Simulation summary

With DFT (r2SCAN), we obtain for an O atom (bonded to 1 In and 2 Ga; 2.43 Å from the defect) at an O vacancy (charge +2; the missing O was bonded to 3 Ga; nearest metals Ga at 1.7 Å, Ga at 2.1 Å, Ga at 2.2 Å, Ga at 2.5 Å and Ga at 3.3 Å) in amorphous In-Ga oxide (In:Ga = 1:5) (remark: such values missed their lab check; a learned potential made the glass) a ¹⁷O C_Q of 4.13 MHz and a quadrupole asymmetry parameter η of 0.46.

Calculations on the band of the C-H stretch of CH2 bonded to C and N (mixed with the C-H stretch of CH3 bonded to N; the lower in wavenumber of 2 such; 4 modes per cell) at the reacting site after the step N-H* + Hf(NEtMe)4 → N-Hf(NEtMe)3* + HNEtMe on β-Si3N4(0001) with 6.0 NH2/nm² and 6.0 NH/nm² (in-plane cell area of 1.5 nm²) with DFT (PBEsol) (remark: not checked against measurements; the product may have lower forms; rough, from few k-points) yield an infrared band strength per cell, summed over the two in-plane axes of 710 km/mol.